Simulation summary

formula  space group  case  functional  remark  result  lab value
Zn3STe2  Cmc21  -  DFT (PBEsol)  -  mean electron mass 0.11 electron masses  -
PSe2Y3  No. 164  -  PET-OMat-S (machine-learned potential)  without LO-TO splitting  top optical phonon 296 cm⁻¹  -
Rb2AuCuSe2  C2/m  -  DD-r²SCANH  -  calculated band gap 3.12 eV  -
Co4Ga3Mn  No. 166  -3.6% (0001) biaxial strain  r2SCAN meta-GGA  -  strain normal to the (0001) plane 2.640 %  -
Ba3N6W2  No. 139  -  DFT (PBEsol)  -  energy of formation -0.91 eV per atom  -
ZrAg3  P63/mmc  -  EAM (force field)  -  shear modulus (Hill average) 20.69 GPa; Young's modulus (Hill average) 58.33 GPa; elastic constant C11 133.8 GPa; elastic constant C12 109.2 GPa; elastic constant C13 72.99 GPa; elastic constant C33 191.0 GPa  -
CuPt-type GaInP2  -  -  BEEF-vdW  -  calculated smallest direct gap 0.528 eV  band gap 1.8 eV (CuPt-ordered, 298 K, spontaneously ordered sample, approximate value)
Bi2CsHg2Rb  No. 99  -  r²SCAN+SOC  -  energy of formation -0.39 eV per atom  -
half-Heusler TiIrAs  F-43m  -  SCAN+rVV10  -  volume 16.7 Å³ per atom  -
CdMg4O6Zn  No. 12  -  PBEsol+U  doubtful  hole mass (harmonic mean over directions) 1.135 m_e  -
AlIn5P4Sb2  No. 156  uniaxial [1-100] strain of -0.75%  r²SCAN+D3(BJ)-ATM+SOC  -  volume 27.3 Å³ per atom  -
NbPt2  P6/mmm  at 12 GPa  PET-OMAD-S (machine-learned potential)  -  lowest optical phonon at the zone centre (negative if imaginary) 75.90 cm⁻¹  -
MoS8TiV2  No. 25  -  optB86b-vdW  doubtful: it includes the strain energy of another functional's geometry  energy of formation -1.10 eV per atom  -
AlC2Ti  No. 123  -  DFT (PBEsol)  -  resistivity at 300 K 17.4 μΩ cm  -
Ca4Pt  No. 10  -  HSE06 hybrid DFT  -  volume 37.6 Å³ per atom  -
AsLaRh2Si  No. 107  -  PET-OMAD-S (machine-learned potential)  -  energy of formation -1.06 eV per atom  -
Al4NPSbAs  I-4  -  mBJ  -  calculated smallest direct gap 1.738 eV  -
cubic diamond (C)  -  -1.5% (110) biaxial strain  GFN1-xTB (tight binding)  -  energy relative to the unstrained cell 11.11 meV/atom; mean in-plane stress, positive in tension -21.85 GPa  -
Co4MoTa  No. 216  -  HSE06 hybrid DFT  doubtful: a missing or small moment may come from starting with too little spin, or none  volume 11.9 Å³ per atom  -
CoRuTa  No. 194  pressurized to 3 GPa  SG4  without LO-TO splitting  top optical phonon 278 cm⁻¹  -
InGaAl2N4  P-42m  +2% biaxial strain in the (001) plane  r2SCAN meta-GGA  -  strain normal to the (001) plane -2.354 %  -
Al3C4Si2Zr3  No. 164  -  DFT (PBEsol)  -  density of states within about 0.4 eV of the Fermi level 0.292 states/eV per atom  -
InAlPAs  P3m1  -  HSE06 hybrid DFT  -  calculated smallest direct gap 2.036 eV  -
Cs3S4Ta  No. 217  -  HSE06 hybrid DFT  -  calculated smallest direct gap 3.678 eV  -